DFT results

The etch step (*CH2)(*O)2SiF + HF(g) + H2O(g) → (*CH2)(*O)SiF2 + *OH + H2O(g) (HF breaking the Si-O back bond, with H2O as the proton's relay; CH2 in place of one of the site's O neighbours) on α-cristobalite SiO2(101) with 4.9 single silanols per nm² (1.63 nm² cell) was studied in HSE06-D3(BJ)//r2SCAN+rVV10 (remark: not checked against measurements; a better way to the gas may need less), where its energy required to desorb the volatile reaction product equals 0.48 eV. Within ωB97M-V//r2SCAN+rVV10, the reaction SiH4(g) + Cl* → H* + SiH3Cl(g) (exchange with a surface group; the two bonds swap partners) at a surface Si atom on chlorine-terminated Si(001)-2×1 surface with one germanium atom just beneath the reaction site (2.36 nm² cell) (remark: not checked against measurements; includes a rearrangement after desorption) is found to have an energy cost of desorbing the gaseous product from the surface of 0.07 eV. Within RPBE//r2SCAN+rVV10, the reaction SiH4(g) + Cl* → H* + SiH3Cl(g) (exchange with a surface group; the two bonds swap partners) at a surface Si atom on Cl-terminated Si(001)-(2×1) under −3.0% in-plane strain (2.22 nm² cell) (remark: not checked against measurements; includes a rearrangement after desorption) is found to have an energy cost of desorbing the gaseous product from the surface of -1.30 eV. Within HSE06-D3(BJ)//r2SCAN+rVV10, the reaction N-H* + Sn(NMe2)4 → N-Sn(NMe2)3* + HNMe2 (first ligand exchange) on β-Si3N4(0001) with 6.0 NH2 and 6.0 NH per nm² (1.50 nm² cell) (remark: not checked against measurements; includes a rearrangement after desorption) is found to have an energy cost of desorbing the gaseous product from the surface of -0.50 eV.